Calculated properties

amorphous phase of InGaZnO$_{4}$ (3 K/ps quench), O atom (bonded to 2 In and 1 Zn; 3.56 Å from the defect) at an O vacancy holding one H (charge -1; as H on metal; the missing O was bonded to 1 In, 1 Ga and 2 Zn; nearest metals Ga at 1.2 Å, Ga at 1.7 Å, Ga at 2.8 Å, Zn at 3.0 Å and In at 3.3 Å)
functional: r²SCAN
remark: not checked against measurements; a learned potential made the glass; it may ionize in a larger cell; metals trap two of the electrons, and in HSE06 such forms are almost never as stable as charge +1; without the cell's charged background, about 0.2 eV higher per unit of positive charge; with the core hole its sign may differ
initial-state O 1s binding-energy shift (relative to its element's mean in the defect-free film): -0.44 eV
initial-state O 1s binding-energy shift (relative to the same atom without the defect): -0.02 eV